Calculated properties

amorphous InGaZnO4 (cooled at 270 K/ps), O atom (bonded to 2 In and 2 Ga; 3.92 Å from the defect) at an O vacancy (charge 0; the missing O was bonded to 1 In, 2 Ga and 1 Zn; nearest metals In at 1.2 Å, Ga at 1.7 Å, Ga at 2.3 Å, Zn at 2.6 Å and In at 3.6 Å)
functional: r2SCAN
remark: not checked against measurements; a learned potential made the glass; with the core hole its sign may differ
O 1s binding energy shift in the initial-state approximation, relative to the O mean in the pristine film: 1.00 eV
initial-state O 1s core-level binding energy shift relative to the same atom in the defect-free structure: 0.41 eV